Computed values

Task: estimate the r2SCAN+rVV10//rev-vdW-DF2 result for dissociation of adsorbed CH3CHCH2 into CH3CHCH* and H* on Al-terminated ZrAl3(110) (D0₂₃ structure) (remark: the same calculation in rev-vdW-DF2 missed its lab check).
Answer: activation barrier from the adsorbed reactant 1.24 eV and energy of the transition state relative to the gas-phase reactant 0.28 eV

Q: What does rev-vdW-DF2 give for solid Fe(C13H12O) (C13H12O has SMILES [O-]C(CC[c-]1cccc1)=C1C=CC=C1) (molecular crystal, space group P21/c, 4 formula units per primitive cell)?
A: The density is 1.682 g/cm³ and the lattice constant along the unique axis is 7.286 Å.

Q: What does r2SCAN on r2SCAN+rVV10 geometries give for the reaction Si-C + CH3OH → Si-OCH3 + H-C of one molecule with one Si-C bond in hydrogenated amorphous silicon carbide (a-SiC:H, 42 at.% H, Si40C44H60 cell) (at one 1.88 Å bond picked for a low transition state, with the attacked Si bonded to 4 C, and the leaving C to 4 Si at angles of 85°, 119° and 137° to the bond) (remark: the same calculation in r2SCAN+rVV10 missed its lab check on reaction energies; the glass is a bond-switching model; other bonds change too; the attacked bond doesn't fully break)?
A: The reaction energy (from the free gas and the empty glass, negative if favourable) is 1.34 eV.

Q: What does RPBE//rev-vdW-DF2 give for the surface reaction MoBr4_ads → MoBr3_ads + Br_ads on Mo(110) with 3.6 × 10¹⁴ cm⁻² of preadsorbed C2H5 (1.12 nm² cell) (remark: the saddle has no imaginary mode on a rigid slab; an earlier saddle may be higher; further bonds break past the saddle)?
A: The energy of the transition state relative to the gas-phase reactant is -1.92 eV.